Computed values

Calculations on an extra Ni atom in hydrogenated amorphous silicon, with 10% H (charge -1, Fermi level at mid-gap, mean over cells' lowest sites) with r²SCAN+rVV10 on r²SCAN geometries (remark: not checked against measurements; a learned potential made the glass; the glass settled further in some cells) yield a solution energy (against bulk Ni) of -0.13 eV and a solution energy (against a free Ni atom) of -4.98 eV.

With r2SCAN meta-GGA, we obtain for an O atom (bonded to 3 In; 3.95 Å from the defect) at interstitial H (charge -1; as a hydroxyl; nearest metals Ga at 2.7 Å, Zn at 2.7 Å, In at 2.8 Å, In at 3.0 Å and In at 3.2 Å) in amorphous mixed oxide of indium, gallium and zinc in the atomic proportions 10:1:1 (remark: such values missed their lab check; a learned potential made the glass; it may ionize in a larger cell; metals trap two of the electrons, and in HSE06 such forms are almost never as stable as charge +1; includes a lasting rearrangement of the glass) a quadrupole coupling C_Q of ¹⁷O of 4.67 MHz and a field-gradient asymmetry η of 0.53.

Calculations on a Zn atom (bonded to 4 O; 3.80 Å from the defect) at an O vacancy holding one H (charge -1; as H on metal; the missing O was bonded to 3 In; nearest metals In at 1.7 Å, In at 1.8 Å, In at 2.2 Å, Zn at 3.1 Å and In at 3.2 Å) in amorphous InGaZnO4 with r2SCAN meta-GGA (remark: such values missed their lab check; a learned potential made the glass; it may ionize in a larger cell; metals trap two of the electrons, and in HSE06 such forms are almost never as stable as charge +1) yield a quadrupole coupling C_Q of ⁶⁷Zn of 19.7 MHz and a field-gradient asymmetry η of 0.80.

Calculations on a Na$_{\mathrm{Ca}}$-Na$_{\mathrm{Ca}}$ pair in calcium fluoride (#225) (lowest-energy structure taken separately for each charge) with HSE06 hybrid DFT (remark: the supercell may bias an open shell's anisotropy; not checked against measurements) yield a lowest principal value of the elastic dipole (positive if it expands the crystal) (charge -1, Fermi level at the valence band top) of -0.3 eV, a middle principal value of the elastic dipole (positive if it expands the crystal) (charge -1, Fermi level at the valence band top) of 4.4 eV and a highest principal value of the elastic dipole (positive if it expands the crystal) (charge -1, Fermi level at the valence band top) of 4.6 eV.

With transition-state theory on rev-vdW-DF2//r²SCAN+rVV10, we obtain for the etch step *OH + *OH → *O + H2O(g) (H2O forming from OH and a neighbouring OH; once the site has reacted with 2 HF) on clean monoclinic ZrO$_2$($\bar{1}$11) surface (in-plane supercell area: 1.33 nm2) (remark: not checked against measurements; the initial surface may have a lower form; the products lie above the transition state) a log10 of the rate constant of crossing the barrier in s⁻¹ (25 °C) of -9.6, a log10 of the rate constant of crossing the barrier in s⁻¹ (250 °C) of 0.2 and a log10 of the rate constant of crossing the barrier in s⁻¹ (600 °C) of 5.5.

Calculations on Ir–acac bond scission in Ir(acac)(CO)$_2$* yielding Ir(CO)$_2$* + acac* on Ir(111) precovered by 5.0 O per nm² (1.61 nm² cell, acac: acetylacetonate) with harmonic transition-state theory on rev-vdW-DF2 (remark: this method missed its lab check on clean surfaces' barriers; only an estimate, as no saddle converged; may be too fast, as any rise to the separated fragments isn't counted) yield a log10 of the forward rate constant in s⁻¹ (200 °C) of 2.2, a log10 of the forward rate constant in s⁻¹ (300 °C) of 4.1, a log10 of the forward rate constant in s⁻¹ (400 °C) of 5.5 and a log10 of the reaction probability per collision from the gas (300 °C, if the layer doesn't block it) of 0.0.

Calculations on the etch step HF(g) → F (on 1 Zn) + H (on 1 S), with the surface's Zn-S parted (HF splitting its H-F bond, starting over Zn and S) on bare zinc-blende ZnS(110) (in-plane supercell area: 1.22 nm2) with r²SCAN+rVV10 yield a Bader charge of the reacting Zn atom at the transition state of 1.07 e, a Bader charge of the reacting S atom at the transition state of -0.79 e, a Bader charge of the reacting F atom at the transition state of -0.72 e and a Bader charge of the reacting H atom at the transition state of 0.38 e.

Calculations on a Ga atom (neighbours O at 1.83, 1.85 and 1.91 Å; H at 1.59 Å; nearest metal Zn at 3.08 Å; 1.59 Å from the defect) at interstitial H (charge -1; as H on metal; nearest metals Ga at 1.6 Å, In at 2.3 Å, Zn at 2.7 Å, In at 2.8 Å and In at 3.3 Å) in amorphous mixed oxide of indium, gallium and zinc in the atomic proportions 3:2:1 with HSE06 ΔSCF on r²SCAN geometries (remark: not checked against measurements; a learned potential made the glass; usually not the lowest form at this charge; without the cell's charged background, about 0.2 eV higher per unit of positive charge) yield a core-level Ga 2p binding-energy shift (relative to its element's mean in the defect-free film) of -0.18 eV.

Calculations on the reaction O-H* + O-Ni(C5H5)* → (O)2Ni* + CpH (later ligand exchange; following O-H* + NiCp2 → O-Ni(C5H5)* + CpH; the grafted Ni is bonded to one O and one OH of the surface) on amorphous SiO$_2$ with 4.1×10¹⁴ OH/cm² (1.45 nm² simulation cell) with rev-vdW-DF2//r²SCAN+rVV10 (remark: not checked against measurements; one patch of a glass that a learned potential made) yield a reaction energy (to the separated products) of 1.78 eV, a reaction energy (to the adsorbed products, before desorption) of 0.68 eV and a desorption energy of the gaseous product of 1.11 eV.

Calculations on a V$_{\mathrm{Ge}}$-As$_{\mathrm{Ge}}$ pair in argutite (germanium oxide) (charge -2, spin 1/2, about C1 symmetry, nucleus: O with 2 Ge at 1.77 Å, 2.78 Å from the atom with the most spin) with PBEsol on HSE06 geometries yield an isotropic ¹⁷O hyperfine coupling a of -5.03 MHz, an axial ¹⁷O hyperfine coupling b (A∥ = a + 2b) of -8.07 MHz and a net spin on the atom (in its Voronoi cell) of 0.052 electrons.

Calculations on C on O's site next to Y on Zr's site in HfZrO4 (Pc) (polar orthorhombic phase, Hf and Zr in alternate (001) planes, charge +2, spin 1/2, on the O site with 2 Hf and 2 Zr at a mean 2.19 Å, about C1 symmetry, nucleus: Zr with 6 O at 2.06 to 2.19 Å and 1 C at 2.34 Å, 2.34 Å from the atom with the most spin) with HSE06 hybrid DFT (remark: the isotropic part is numerically unsure by about 3 MHz; the isotropic part lacks core polarization) yield an isotropic ⁹¹Zr hyperfine coupling a of 0.62 MHz.

With rev-vdW-DF2, we obtain for the reaction Ru(CH2CHCH2)2(cod)* → Ru(CH2CHCH2)2* + cod* on Ru(0001) precovered with 7.5 CO per nm² (1.59 nm² cell, cod: 1,5-cyclooctadiene) (remark: this method missed its lab check on clean surfaces' barriers; only an estimate, as no saddle converged) an activation barrier from the adsorbed reactant of 2.47 eV and an energy of the transition state relative to the gas-phase reactant of 0.75 eV.